[HSE] Sc2As(100) slab (P4/nmm), 11.8 Å thick film (remark: doubtful: it includes the strain energy of another functional's geometry): γ_surf = 1.2 J/m2
[HSE] Rh3Ir(100) slab (I4/mmm), 3.8 Å thick film (remark: doubtful: it includes the strain energy of another functional's geometry): γ_surf = 2.7 J/m2
[BEEF-vdW] YRh2GaSi (P4/nmm), (100) surface, 4.1 Å film (remark: doubtful: it includes the strain energy of another functional's geometry): γ_surf = 1.4 J/m2
[GGA-PBEsol] ZnAu(001) slab (P2_13), 7.5 Å thick film: γ_surf = 0.9 J/m2
[r²SCAN] AuFeLa3(010) slab (C2/m), 3.8 Å thick film: γ_surf = 0.8 J/m2
[HSE] PdRb2H4(100) slab (P4_2/mnm), 5.8 Å thick film: γ_surf = 0.2 J/m2
[GGA-PBEsol] MoYN3(100) slab (Ama2), 11.2 Å thick film: γ_surf = 1.3 J/m2
[GGA-PBEsol] SnCoTi(010) slab (Pnma), 8.1 Å thick film: γ_surf = 1.9 J/m2
[GGA-PBEsol] MgInAl (P4/nmm), (100) surface, 6.2 Å film: γ_surf = 0.7 J/m2
[HSE] AuZr(101) slab (P4/mmm), 9.8 Å thick film (remark: doubtful: it includes the strain energy of another functional's geometry): γ_surf = 1.5 J/m2
[HISS] Ca2SF2(11-20) slab (P-3m1), 9.7 Å thick film (remark: doubtful: it includes the strain energy of another functional's geometry): γ_surf = 0.8 J/m2
[HISS] MnFeAl2 (I-4m2), (100) surface, 7.2 Å film (remark: doubtful: it includes the strain energy of another functional's geometry): γ_surf = 1.5 J/m2
[r²SCAN] FrZnBi (P-6m2), (11-20) surface, 7.0 Å film: γ_surf = 0.3 J/m2
[PBEsol+SOC] UMn4P2 (P42/mnm), (001) surface, 3.6 Å film (remark: doubtful): γ_surf = 2.7 J/m2
[HSE] RhRuTaGe(100) slab (I-4m2), 8.0 Å thick film (remark: doubtful: it includes the strain energy of another functional's geometry): γ_surf = 2.7 J/m2
[PET-OMAD-S (machine-learned potential)] In3Al2P4As (C2), (100) surface, 9.1 Å film: γ_surf = 1.3 J/m2
[MACE-MPA-0 (machine-learned potential)] fluorite-type Sn2Pt(110) slab, 4.6 Å thick film: γ_surf = 0.6 J/m2
[HSE] InNa4Br5(110) slab (I4/m), 13.5 Å thick film: γ_surf = 0.2 J/m2
[r2SCAN+rVV10] In3Y6O2(101) slab (I4/mmm), 9.1 Å thick film: γ_surf = 1.2 J/m2
[N12] Mg5CaSe6(010) slab (C2/m), 5.9 Å thick film (remark: doubtful: it includes the strain energy of another functional's geometry): γ_surf = 0.9 J/m2
[r²SCAN] Cd2MgS2Te(11-20) slab (P3m1), 10.6 Å thick film: γ_surf = 0.3 J/m2
[SevenNet-0 (machine-learned potential)] CoPTe(100) slab (Pca2_1), 8.7 Å thick film: γ_surf = 0.4 J/m2
[rMS-RPBEl] BaPtAl2 (Cmcm), (001) surface, 14.6 Å film (remark: doubtful: it includes the strain energy of another functional's geometry): γ_surf = 0.9 J/m2
[GGA-PBEsol] Sn4AgPd2(10-11) slab (R-3m), 3.7 Å thick film: γ_surf = 0.8 J/m2